DFT results

We ran ωB97M-V//ωB97X-D3(BJ) on the gas-phase dissociative electron attachment e⁻ + ZnH(tBu) → Zn(tBu) + H⁻ (remark: not checked against measurements) and found that its 0 K thermochemical threshold energy is 2.45 eV. We ran r²SCAN-D4//ωB97X-D3(BJ) on the gas-phase ion-pair formation e⁻ + FeCl(CO)4 → Fe(CO)4⁺ + Cl⁻ + e⁻ (remark: not checked against measurements; a ground state's spin is unsure) and found that its 0 K thermochemical threshold energy is 7.24 eV.